Calculated properties

wurtzite AlN [P63mc], interstitial N, net spin 1 μB at charge 0 and 0 μB at charge -1
functional: HSE06
remark: such values missed their lab check
emission FWHM at 0 K for hole capture in charge state -1: 0.51 eV

bixbyite In2O3 [Ia-3], Cd on In's site, on the In site with 6 O neighbours at a mean 2.19 Å, net spin 2 μB at charge +1 and 1 μB at charge 0
functional: DD-r2SCAN
remark: the same atoms are lower as another defect; such values missed their lab check
PL FWHM (0 K, electron capture, initial charge +1): 0.40 eV

alpha-GaN, iron dopant on a gallium site complexed with an indium dopant on a gallium site, net spin moment: 5 μB for charge 0, 4 μB for charge -1, metastable defect configuration for charge -1
functional: r²SCAN
remark: one charge would lose its carrier to a band; such values missed their lab check
emission FWHM at 0 K for hole capture in charge state -1: 0.41 eV

4H-SiC [P63mc], aluminum dopant on a carbon site, at the k site of C, total magnetic moment 0 μ_B for q = +5 and 1 μ_B for q = +4
functional: r²SCAN
remark: it has rearranged away from the named sites; an unsure charge correction; one charge would lose its carrier to a band; such values missed their lab check
PL FWHM (0 K, electron capture, initial charge +5): 0.38 eV

monoclinic ZrO2, manganese dopant on a zirconium site, M_tot = 4 μ_B at q = -1, M_tot = 5 μ_B at q = -2
functional: HISS
remark: such values missed their lab check
PL FWHM (0 K, electron capture, initial charge -1): 0.70 eV

monoclinic HfO2 [P21/c], interstitial Ni, net spin 0 μB at charge +2 and 1 μB at charge +1
functional: r²SCAN
remark: the host also self-traps holes; such values missed their lab check
emission FWHM at 0 K for hole capture in charge state +1: 0.56 eV

periclase (MgO), nickel dopant on a magnesium site, M_tot = 2 μ_B at q = 0, M_tot = 1 μ_B at q = -1
functional: DD-r2SCAN
remark: such values missed their lab check
emission FWHM at 0 K for hole capture in charge state -1: 0.76 eV

rutile SnO2, nickel dopant on a tin site, net spin moment: 0 μB for charge 0, 1 μB for charge -1, metastable defect configuration for charge -1
functional: DD-r2SCAN
remark: a lower electronic state was found; such values missed their lab check
PL FWHM (0 K, electron capture, initial charge 0): 0.57 eV

diamond cubic Si [Fd-3m], Au on Si's site next to interstitial Cr, net spin 3 μB at charge 0 and 4 μB at charge -1
functional: r²SCAN
remark: one charge would lose its carrier to a band; such values missed their lab check
emission FWHM at 0 K for hole capture in charge state -1: 0.09 eV

beta-Ga2O3, carbon dopant on an oxygen site complexed with a hydrogen interstitial, O site in a shell of 3 Ga, mean radius 1.91 Å, charge states 0 and -1 with net moments of 1 μB and 0 μB respectively
functional: HISS
remark: one charge is never the lowest (negative U); the host also self-traps holes; such values missed their lab check
emission FWHM at 0 K for hole capture in charge state -1: 0.56 eV

c-BN, manganese dopant on a boron site, M_tot = 4 μ_B at q = 0, M_tot = 5 μ_B at q = -1
functional: r²SCAN
remark: such values missed their lab check
PL FWHM (0 K, electron capture, initial charge 0): 0.58 eV
emission FWHM at 0 K for hole capture in charge state -1: 0.55 eV

C [Fd-3m], substitutional sodium dopant, net spin moment: 0 μB for charge +1, 1 μB for charge 0, metastable defect configuration for charge 0
functional: HISS
remark: the spin is unsure; may be a broken-symmetry spin state; such values missed their lab check
PL FWHM (0 K, electron capture, initial charge +1): 0.10 eV
emission FWHM at 0 K for hole capture in charge state 0: 0.24 eV

zinc-blende GaAs [F-43m], interstitial Rh, net spin 2 μB at charge +1 and 1 μB at charge 0
functional: HISS
remark: such values missed their lab check
PL FWHM (0 K, electron capture, initial charge +1): 0.09 eV
emission FWHM at 0 K for hole capture in charge state 0: 0.14 eV

cubic Y2O3 [Ia-3], Co on Y's site, on the Y site with 6 O neighbours at a mean 2.28 Å, net spin 3 μB at charge +1 and 4 μB at charge 0, in a metastable form at charge +1
functional: HISS
remark: the same atoms are lower as another defect; such values missed their lab check
PL FWHM (0 K, electron capture, initial charge +1): 0.57 eV

ordered Hf0.5Zr0.5O2 [Pc], tantalum dopant on a hafnium site complexed with a hydrogen interstitial, M_tot = 0 μ_B at q = +2, M_tot = 1 μ_B at q = +1
functional: DD-r2SCAN
remark: one charge is never the lowest (negative U); the pair isn't bound at some charges; the host also self-traps holes; such values missed their lab check
emission FWHM at 0 K for hole capture in charge state +1: 0.56 eV

wurtzite ZnO [P63mc], osmium dopant on a zinc site, M_tot = 1 μ_B at q = +3, M_tot = 0 μ_B at q = +2
functional: HISS
remark: such values missed their lab check
PL FWHM (0 K, electron capture, initial charge +3): 0.48 eV